DFT results

| formula | space group | system | method | remark | result |
|---|---|---|---|---|---|
| CaPbMo2O8 | I-4 | - | DFT-PBEsol | - | harmonic average of the effective mass of holes over crystal directions 1.847 m₀; G_Hill 30.94 GPa; VRH-averaged elastic modulus E 81.90 GPa; elastic constant C11 126.6 GPa; elastic constant C12 65.69 GPa |
| Pt2AuCu2Pd3 | C2/m | under uniaxial strain of +1.2% in the [010] direction | DFT-PBEsol | - | calculated band-gap energy 0.0 eV |
| Ni4Au3 | I4/mmm | FM | DFT-PBEsol | - | S-wave velocity of the polycrystalline material 1.715 km/s; θ_D^el 244.0 K |
| B2Al6N4Sb3As | Cm | - | DFT-HSE06 | doubtful: it includes the strain energy of another functional's geometry | enthalpy of formation 0.0 eV atom⁻¹ |